Formula, Symmetry, System, Theory, Result
VPd2, Immm, -, r2SCAN, mean absorption cross section per unit volume of a small sphere in water at wavelengths from 400 to 700 nm 9.4 μm² per μm³
Mg2PtCd, Fm-3m, "wavelength: 633, thickness: 10", PBEsol, mean absorption cross section per unit volume of a small sphere in water at wavelengths from 400 to 700 nm 16.8 μm² per μm³; mean absorption cross section per unit volume of a small sphere in water at wavelengths from 700 to 1350 nm 3.9 μm² per μm³; avg. imaginary dielectric constant from band-to-band transitions (800–2500 nm) 20.3
Li19Nb3Rh2Te5, P4mm, "wavelength: 633, thickness: 10", r2SCAN, mean absorption cross section per unit volume of a small sphere in water at wavelengths from 400 to 700 nm 27.3 μm² per μm³; mean absorption cross section per unit volume of a small sphere in water at wavelengths from 700 to 1350 nm 15.7 μm² per μm³; avg. imaginary dielectric constant from band-to-band transitions (800–2500 nm) 17.5
In3GaSn, P21/m, "wavelength: 633, thickness: 10", r2SCAN, mean absorption cross section per unit volume of a small sphere in water at wavelengths from 400 to 700 nm 5.1 μm² per μm³; mean absorption cross section per unit volume of a small sphere in water at wavelengths from 700 to 1350 nm 1.2 μm² per μm³; avg. imaginary dielectric constant from band-to-band transitions (800–2500 nm) 77.1
Au5Ga4Sb3, R-3m, "wavelength: 633, thickness: 10", PBEsol, mean absorption cross section per unit volume of a small sphere in water at wavelengths from 400 to 700 nm 11.0 μm² per μm³; mean absorption cross section per unit volume of a small sphere in water at wavelengths from 700 to 1350 nm 2.1 μm² per μm³; avg. imaginary dielectric constant from band-to-band transitions (800–2500 nm) 74.6
ScSn5, Cmcm, "wavelength: 633, thickness: 10", PBEsol, mean absorption cross section per unit volume of a small sphere in water at wavelengths from 400 to 700 nm 10.7 μm² per μm³; mean absorption cross section per unit volume of a small sphere in water at wavelengths from 700 to 1350 nm 1.9 μm² per μm³; avg. imaginary dielectric constant from band-to-band transitions (800–2500 nm) 76.7
KPt2Po3, R-3m, -, r2SCAN+rVV10, mean absorption cross section per unit volume of a small sphere in water at wavelengths from 400 to 700 nm 15.2 μm² per μm³
AgSn5Sb3P, R3m, "wavelength: 633, thickness: 10", r2SCAN, mean absorption cross section per unit volume of a small sphere in water at wavelengths from 400 to 700 nm 6.7 μm² per μm³; mean absorption cross section per unit volume of a small sphere in water at wavelengths from 700 to 1350 nm 2.0 μm² per μm³; avg. imaginary dielectric constant from band-to-band transitions (800–2500 nm) 87.8